{"compound": "bare zinc-blende ZnS(110)", "system": "Cl atom (in Cl3Si; bonded to Si; one of 2 alike) of reacted SiCl4 (split into Cl3Si (on S and Zn) and Cl (on Zn)), θ = 0.82 nm⁻²", "method": "r2SCAN on r2SCAN+rVV10 geometries", "remark": "other products may be lower", "Cl Bader charge (ground state) [e]": -0.73, "final-state partial charge on Cl from Bader analysis, including the charge of the core hole [e]": 0.04, "change in adsorbate Bader electron population from the ground state to the core-hole state (overestimates electron transfer)": 0.24, "CLS_max − CLS_min for Cl 2p3/2 over like atoms (initial state) [eV]": 0.06}
{"compound": "amorphous Si3N4 slab with 4.3 F/nm² and 4.3 NH/nm² on its surface", "system": "Cl atom (bonded to Hf; one of 4 alike) of intact adsorbed HfCl4, θ = 0.86 nm⁻²", "method": "r2SCAN on r2SCAN+rVV10 geometries", "remark": "one small patch, and a learned potential made the glass; the surface is metastable, as it has a lower form", "Cl Bader charge (ground state) [e]": -0.62, "final-state partial charge on Cl from Bader analysis, including the charge of the core hole [e]": 0.09, "change in adsorbate Bader electron population from the ground state to the core-hole state (overestimates electron transfer)": 0.09, "CLS_max − CLS_min for Cl 2p3/2 over like atoms (initial state) [eV]": 0.58}
{"compound": "pristine Si0.5Ge0.5(100) with buckled dimers in a p(2×2) arrangement", "system": "Cl atom (in Cl5Si2; bonded to Si; Cl-Si 2.07 Å; one of 4 alike) of reacted Si2Cl6 (split into Cl5Si2 (on Ge) and Cl (on Si)), θ = 0.82 nm⁻²", "method": "r2SCAN on r2SCAN+rVV10 geometries", "remark": "one random arrangement of the alloy; other products may be lower", "Cl Bader charge (ground state) [e]": -0.75, "final-state partial charge on Cl from Bader analysis, including the charge of the core hole [e]": -0.04, "change in adsorbate Bader electron population from the ground state to the core-hole state (overestimates electron transfer)": 0.30, "CLS_max − CLS_min for Cl 2p3/2 over like atoms (initial state) [eV]": 0.20}
{"compound": "bare m-HfO2(001) surface", "system": "Cl atom (bonded to Si; Cl-Si 2.03 Å; one of 2 alike) of intact adsorbed Si2Cl6, θ = 0.95 nm⁻²", "method": "r2SCAN on r2SCAN+rVV10 geometries", "remark": "the surface is metastable, as it has a lower form; at best metastable, as a reacted form is lower", "Cl Bader charge (ground state) [e]": -0.72, "final-state partial charge on Cl from Bader analysis, including the charge of the core hole [e]": 0.03, "change in adsorbate Bader electron population from the ground state to the core-hole state (overestimates electron transfer)": 0.20, "CLS_max − CLS_min for Cl 2p3/2 over like atoms (initial state) [eV]": 0.32}
{"compound": "hydroxyl-covered monoclinic ZrO2(-111) with a bridging OH density of 4.5 × 10¹⁴ cm⁻²", "system": "Cl atom (bonded to Cl, and to O and Zr of the surface) of intact adsorbed Cl2, θ = 0.75 nm⁻²", "method": "r2SCAN on r2SCAN+rVV10 geometries", "remark": "at best metastable, as a reacted form is lower; a bond of the surface opens; less sure, as electrons probably drifted into a level that the hole pulls down", "final-state partial charge on Cl from Bader analysis, including the charge of the core hole [e]": 0.34, "change in adsorbate Bader electron population from the ground state to the core-hole state (overestimates electron transfer)": 0.51}
{"compound": "bare amorphous Al2O3", "system": "Cl atom (bonded to Ti; Cl-Ti 2.23 Å) of intact adsorbed TiCl4, coverage 0.90 per nm²", "method": "r2SCAN on r2SCAN+rVV10 geometries", "remark": "one small patch, and a learned potential made the glass; at best metastable, as a reacted form is lower", "Cl Bader charge (ground state) [e]": -0.51, "final-state partial charge on Cl from Bader analysis, including the charge of the core hole [e]": 0.10, "change in adsorbate Bader electron population from the ground state to the core-hole state (overestimates electron transfer)": 0.28}
{"compound": "OH- and H-passivated Si(100)-2×1 (one of each per dimer, OH lining one side of the row and H the other)", "system": "Cl atom (bonded to Ga; one of 3 alike) of intact adsorbed GaCl3, θ = 0.85 nm⁻²", "method": "r2SCAN on r2SCAN+rVV10 geometries", "remark": "the surface is metastable, as it has a lower form", "Cl Bader charge (ground state) [e]": -0.59, "final-state partial charge on Cl from Bader analysis, including the charge of the core hole [e]": 0.10, "change in adsorbate Bader electron population from the ground state to the core-hole state (overestimates electron transfer)": 0.11, "CLS_max − CLS_min for Cl 2p3/2 over like atoms (initial state) [eV]": 0.23}
{"compound": "α-cristobalite SiO2(101) with 2.4 OSiMe3 and 2.4 OH per nm²", "system": "Cl atom (in Cl2OS; bonded to S; Cl-S 2.06 Å) of reacted SOCl2 (turned into CH3Cl2OS (with CH3 from the slab, on Si)), coverage 0.61 per nm²", "method": "r2SCAN on r2SCAN+rVV10 geometries", "remark": "one of several forms of this termination; other products may be lower; less sure, as electrons probably drifted into a level that the hole pulls down", "final-state partial charge on Cl from Bader analysis, including the charge of the core hole [e]": 0.23, "change in adsorbate Bader electron population from the ground state to the core-hole state (overestimates electron transfer)": 0.26}